| formula | symmetry | functional | remark | result |
|---|---|---|---|---|
| ZrCo2Ni4 | I4/mmm | r²SCAN | - | spectral width of the hyperbolic regime 0.00 eV; mean imaginary part of the interband dielectric function from 800 to 2500 nm 61 |
| CdTl$_2$KCl$_5$ | No. 71 | r2SCAN+rVV10 | - | mean net atomic charge of K from Bader analysis 0.91 e; mean net atomic charge of Tl from Bader analysis 0.75 e; mean net atomic charge of Cd from Bader analysis 1.21 e; mean net atomic charge of Cl from Bader analysis -0.72 e |
| LaSn2Te4 | Cmcm | r2SCAN+rVV10 | - | interband contribution to ε$_2$ at 3 eV 21; interband contribution to ε$_2$ at 5 eV 5.8 |
| FeHfS$_3$O$_{12}$ | No. 9 | r2SCAN+U | - | m$_e$* at 19° from a 9.1 m0; m$_e$*[010] 10 m0; m$_e$* (19° from c*) 13 m0 |
| SnAgPd | No. 129 | r²SCAN | - | nearest-neighbour bond length d(Pd–Sn) 2.77 Å; closest Ag–Ag contact distance 2.83 Å |
| VTiB$_4$ | No. 191 | r²SCAN | - | unscreened Drude plasma frequency ħω_p 5.67 eV; unscreened plasma energy (minimum over polarisation directions) 5.40 eV; total solar absorptance of an opaque surface 41 %; light transmittance τ$_v$ of a 10 nm layer 24 %; spectral width of the hyperbolic regime 0.00 eV; mean imaginary part of the interband dielectric function from 800 to 2500 nm 30 |
| GaMn$_4$Ti$_3$ | No. 123 | r²SCAN | - | magnetization M 0.00 Bohr magnetons per atom |
| PdNi$_9$Mn$_2$ | No. 123 | r²SCAN | - | μ_0M_s 1.19 T; degree of spin polarisation at the Fermi energy -55 % |
| Na2DyTmTe4 | P2/m | r2SCAN+rVV10 | - | enthalpy of formation -1.56 eV per atom |
| Mn$_2$YB$_6$ | No. 71 | r²SCAN | metallic, and in good metals electrons carry most of the heat | Pugh ratio (K/G) 1.16; speed of sound (longitudinal) 9.13 km s⁻¹; S-wave velocity V$_S$ 5.79 km s⁻¹; Debye sound velocity v$_D$ 6.37 km s⁻¹; Debye temperature (Θ$_D$) 907 K; glass limit of κ$_{lat}$ 2.6 W/(m K) |
| K2AgF4 | P21/c | r²SCAN | - | mean net atomic charge of K from Bader analysis 0.89 e; mean net atomic charge of Ag from Bader analysis 1.21 e; mean net atomic charge of F from Bader analysis -0.75 e |
| Sn$_2$AgIrLi$_4$ | No. 115 | HSE06 | - | computed band gap E$_g$ 0.00 eV |